When TiAg (Pm-3m) is calculated with HSE06, the density of states within about 0.2 eV of the Fermi energy is 0.546 states/eV per atom, the spin polarisation near the Fermi level is -0.94 % and the largest atomic spin magnetic moment is 1.059 μ_B. We ran HSE06 on SiC (P-4m2) (-0.5% biaxial strain in the (001) plane) and found that its density of states within about 0.2 eV of the Fermi energy is 0.166 states/eV per atom. We ran PBEsol on Ta5Pd2 (No. 139) (uniaxial strain ε = +2.4% along [100]) and found that its density of states within about 0.2 eV of the Fermi energy is 0.849 states/eV per atom and its uniaxial stress (tension positive) is 3.129 GPa. We ran MS1 on Zr3C (No. 182) (remark: doubtful: the average over energy may be far from the value at the Fermi level itself, and can even change the other way) and found that its density of states within about 0.2 eV of the Fermi energy is 0.891 states/eV per atom. When A15 V3Ir is calculated with HSE06 (remark: doubtful), the density of states within about 0.2 eV of the Fermi energy is 0.213 states/eV per atom. When AuSi4Sb2 (C2/m) (+1% biaxial strain in the (001) plane) is calculated with PBEsol, the density of states within about 0.2 eV of the Fermi energy is 0.382 states/eV per atom, the strain energy is 2.172 meV atom⁻¹ and the direction-averaged in-plane stress σip (positive for tension) is 1.551 GPa. When RuCo2NiIrAl5 (No. 38) is calculated with optB88-vdW, the density of states within about 0.2 eV of the Fermi energy is 0.398 states/eV per atom and the largest atomic spin magnetic moment is 0.004 μ_B. We ran rMS-RPBEl on Ba2Ga3Al4Ge (No. 115) (+4.5% equibiaxial strain in (001), other strain components zero) and found that its density of states within about 0.2 eV of the Fermi energy is 0.288 states/eV per atom. When Pt2AgAuGa4 (Pm) (+2% biaxial strain in the (010) plane) is calculated with LDA, the density of states within about 0.2 eV of the Fermi energy is 0.248 states/eV per atom. We ran HSE06+D3(BJ) on PdNb2S6 (No. 12) (uniaxial strain ε = -1% along [010]) and found that its density of states within about 0.2 eV of the Fermi energy is 0.087 states/eV per atom. We ran HSE06 on PbSiC2 (R3m) (on the lattice of GeSiC2) and found that its density of states within about 0.2 eV of the Fermi energy is 0.251 states/eV per atom. When ZrTaMo4 (Cmmm) is calculated with AM05, the density of states within about 0.2 eV of the Fermi energy is 0.533 states/eV per atom. We ran LDA (VWN) on Au3Cu7 (No. 12) and found that its density of states within about 0.2 eV of the Fermi energy is 0.286 states/eV per atom. We ran PBEsol on MoZn7 (No. 225) and found that its density of states within about 0.2 eV of the Fermi energy is 0.286 states/eV per atom. When Cr (Im-3m) (+1% biaxial strain in the (001) plane) is calculated with OFR2, the density of states within about 0.2 eV of the Fermi energy is 0.665 states/eV per atom, the average electron speed at the Fermi level is 5.362 10⁵ m/s, the strain energy is 3.981 meV atom⁻¹ and the direction-averaged in-plane stress σip (positive for tension) is 5.792 GPa. We ran r2SCAN on GaAlNSb (No. 156) and found that its density of states within about 0.2 eV of the Fermi energy is 0.232 states/eV per atom. When NbMoN2 (No. 166) (under an applied pressure of 6 GPa) is calculated with optB88-vdW, the density of states within about 0.2 eV of the Fermi energy is 0.684 states/eV per atom and the average electron speed at the Fermi level is 5.116 10⁵ m/s. We ran r2SCAN on Pd2Pt4Ge3 (No. 38) (uniaxial strain ε = +2% along [010]) and found that its density of states within about 0.2 eV of the Fermi energy is 0.220 states/eV per atom, its strain energy is 2.075 meV atom⁻¹ and its uniaxial stress (tension positive) is 2.107 GPa. When Hf5Cr (No. 65) is calculated with LDA, the density of states within about 0.2 eV of the Fermi energy is 1.202 states/eV per atom. We ran PBEsol on HfTiGe (No. 129) and found that its density of states within about 0.2 eV of the Fermi energy is 0.792 states/eV per atom. We ran AM05 on Ti4Nb5 (No. 164) and found that its density of states within about 0.2 eV of the Fermi energy is 1.900 states/eV per atom. We ran OFR2 on WNi4 (No. 87) and found that its density of states within about 0.2 eV of the Fermi energy is 0.929 states/eV per atom. When ScMnAu2 (No. 123) (fixed ScMnPt2 cell) is calculated with PBEsol+SOC, the density of states within about 0.2 eV of the Fermi energy is 0.837 states/eV per atom, the largest atomic spin magnetic moment is 2.824 μ_B and the magnitude of the largest atomic orbital magnetic moment is 0.031 μ_B. We ran PBEsol+SOC on YbPd3B (No. 221) and found that its density of states within about 0.2 eV of the Fermi energy is 0.722 states/eV per atom.